{"compound": "Ti-Ta-Nb-Ir compound TiTaNbIr", "space_group": "F-43m, No. 216", "method": "SevenNet-0 (machine-learned potential)", "softest optical mode frequency at q = 0 (negative if unstable) [cm-1]": 91.88}
{"compound": "lanthanum palladium phosphide LaPdP", "space_group": "P6_3/mmc, No. 194", "method": "r2SCAN+SOC", "remark": "doubtful", "electronic density of states near the Fermi level (within about 0.4 eV) [states/eV per atom]": 0.297}
{"compound": "EuBrI", "space_group": "Pnma, No. 62", "method": "DFT (r2SCAN)", "maximum spin magnetic moment on a single atom [μB]": 6.609}
{"compound": "Ca-Mg-Au-Al compound CaMgAuAl", "space_group": "C2/m, No. 12", "system": "(001) face, slab thickness = 15.1 Å", "method": "DFT (r2SCAN)", "theoretical E_gap [eV]": 0.00}